{"formula": "Au3In", "sg": "Pmmn", "case": "(001) surface, 5.1 Å film", "xc": "r2SCAN", "calculated band-gap energy [eV]": 0.00}
{"formula": "BaSbSe₂F", "sg": "No. 14", "case": "free-standing 2D crystal, 2 monolayers", "xc": "r2SCAN+D3(BJ)", "CBM depth below vacuum [eV]": 4.31}
{"formula": "MgCd₂Cl₆", "case": "free-standing 2D crystal", "xc": "r2SCAN+D4", "IP [eV]": 8.35}
{"formula": "Ru₄Rh₃", "sg": "No. 176", "xc": "PBEsol+DMFT", "largest lasting magnetic moment of any d shell in the paramagnetic regime [Bohr magnetons]": 0.110, "largest equal-time local magnetic moment of any d shell [Bohr magnetons]": 1.602, "mass enhancement factor": 1.196}
{"formula": "RuInI₆", "sg": "No. 5", "xc": "LDA", "maximum atom-resolved spin moment [Bohr magnetons]": 0.590}
{"formula": "TlSe-type InGaTe2", "sg": "I4/mcm", "case": "Pb substituting for In, 1 in 8", "xc": "r2SCAN", "substitution energy E_sub [eV]": 0.23}
{"formula": "MnIrCoAl(110) slab", "sg": "No. 216", "case": "6.2 Å thick film", "xc": "PBEsol", "average DOS within approximately ±0.2 eV of the Fermi level [states/eV per atom]": 1.008, "spin polarization near EF [%]": 10.12, "maximum atom-resolved spin moment [Bohr magnetons]": 3.293}
{"formula": "Nb₆O", "sg": "No. 12", "case": "substitutional C impurity at the O site, substitution level 1/4", "xc": "HSE06", "average DOS within approximately ±0.4 eV of the Fermi level [states/eV per atom]": 0.555}
{"formula": "Ba₂Mg₃Pt₂(110) slab", "sg": "No. 12", "case": "8.0 Å thick film", "xc": "r2SCAN", "mean NN distance [Å]": 2.752, "geometric slab thickness excluding atomic radii [Å]": 7.233, "minimum interatomic distance [Å]": 2.618}
{"formula": "RhCo₂Pt(100) slab", "sg": "No. 119", "case": "7.4 Å thick film", "xc": "optB88-vdW", "magnetization M [μB per atom]": 1.20}
{"formula": "FeCoNiAu3", "sg": "Pm", "xc": "HSE06", "remark": "doubtful: it includes the strain energy of another functional's geometry", "formation energy referenced to the Amm2 phases of FeCoNi₄ and FeCoAu₄ [meV per atom]": 6.971}
{"formula": "CuSbTe(100) slab", "sg": "No. 62", "case": "12.8 Å thick film", "xc": "HSE06", "calculated band-gap energy [eV]": 0.70}
{"formula": "Na₂PbMnBr₆", "sg": "No. 146", "case": "substitutional S impurity at the Br site (site 1 of 2), substitution level 1/18", "xc": "PBEsol+DMFT", "largest lasting magnetic moment of any d shell in the paramagnetic regime [Bohr magnetons]": 4.872, "largest equal-time local magnetic moment of any d shell [Bohr magnetons]": 4.885}
{"formula": "FePd2O6", "sg": "P-31m", "case": "sheet, 1 layer", "xc": "LDA+U", "maximum atom-resolved spin moment [Bohr magnetons]": 1.998}
{"formula": "CsTiO6I", "sg": "P312", "case": "(11-20) surface, 7.8 Å film", "xc": "HSE06", "surface energy [J/m^2]": 0.52}
{"formula": "FeCoPd6", "sg": "P4/mmm", "case": "Ni substituting for Co, 1 in 4", "xc": "PBEsol", "remark": "doubtful", "substitution energy E_sub [eV]": -0.21}
{"formula": "MoCoGe", "case": "(001) thin film, thickness ≈ 14 Å, indices referred to the ordered cell, Ta substituted for the outermost Mo", "xc": "r2SCAN", "remark": "doubtful: the cells may be in different spin or electronic states, so their differences needn't come from the stated change", "average DOS within approximately ±0.2 eV of the Fermi level [states/eV per atom]": 0.639}
{"formula": "Sn₂NiF₆(101̄0) slab", "sg": "No. 147", "case": "20.3 Å thick film", "xc": "r2SCAN", "magnetization M [μB per atom]": 0.22}
{"formula": "ZrNi3Zn2", "sg": "P-3m1", "case": "(10-10) surface, 10.8 Å film", "xc": "PBEsol", "vacuum work function [eV]": 4.15}
{"formula": "tantalum pentoxide (Ta₂O₅)", "sg": "No. 65", "case": "substitutional Re impurity at the Ta site, substitution level 1/8", "xc": "r2SCAN+D3(BJ)", "net magnetic moment of the simulation cell (spin only) [Bohr magnetons]": 2}
{"formula": "Bi₃InTe₆", "sg": "No. 36", "xc": "PBEsol", "remark": "doubtful: the gap is so narrow that the bands may be inverted", "me* [m_e]": 0.11}
{"formula": "Zn₃As₂O₈", "sg": "No. 2", "xc": "r2SCAN", "onset of the high-absorption region (α ≥ 10/μm) [eV]": 4.506, "reflectivity R(λ = 589 nm) [%]": 9.784, "index of refraction n for 589 nm light": 1.910, "extinction coefficient k at 589 nm": 0.000, "index of refraction n for 193 nm light": 1.973, "extinction coefficient k at 193 nm": 0.561}
{"formula": "PdAuAgCu(110) slab", "sg": "No. 99", "case": "8.1 Å thick film", "xc": "PBEsol", "surface energy [J/m^2]": 1.47}
{"formula": "FeCoNi₃(110) slab", "sg": "No. 107", "case": "6.9 Å thick film", "xc": "MEAM (force field)", "surface energy [J/m^2]": 2.04}
{"formula": "IrSnTe4", "sg": "C2/m", "xc": "optB88-vdW", "average DOS within approximately ±0.2 eV of the Fermi level [states/eV per atom]": 0.408}
{"formula": "YZr₅Zn₆", "sg": "No. 71", "xc": "PBEsol", "average DOS within approximately ±0.4 eV of the Fermi level [states/eV per atom]": 0.708}
{"formula": "SrRh₄Si₃", "sg": "No. 123", "case": "neutral native Sr interstitial, 32-site supercell", "xc": "PBEsol", "average DOS within approximately ±0.4 eV of the Fermi level [states/eV per atom]": 0.409}
{"formula": "AlBAs2", "sg": "P-4m2", "case": "(100) surface, 16.4 Å film", "xc": "LDA", "remark": "doubtful: it includes the strain energy of another functional's geometry", "surface energy [J/m^2]": 1.00}
{"formula": "LaCrF6", "sg": "Fm-3m", "case": "(001) surface, 12.6 Å film", "xc": "PBEsol", "surface energy [J/m^2]": 0.53}
{"formula": "KC₂N₂Br", "sg": "No. 12", "xc": "r2SCAN", "shear modulus (VRH average) [GPa]": 4.19, "E_Hill [GPa]": 11.34, "ν_VRH": 0.353, "longitudinal sound speed in the polycrystalline material [km/s]": 3.021, "transverse acoustic velocity vT in polycrystalline form [km/s]": 1.439, "Debye temperature from elastic constants [K]": 168.5}
{"formula": "ordered SnSe₁.₅Te₀.₅", "sg": "No. 9", "xc": "rev-vdW-DF2", "E_form [eV atom⁻¹]": -0.26}
{"formula": "MgRuGa", "sg": "No. 107", "xc": "PBEsol", "average DOS within approximately ±0.2 eV of the Fermi level [states/eV per atom]": 0.510, "average electron speed at the Fermi level [10⁵ m/s]": 3.935, "shear modulus (VRH average) [GPa]": 61.83, "E_Hill [GPa]": 152.3, "elastic modulus C11 [GPa]": 194.4, "elastic modulus C12 [GPa]": 93.40}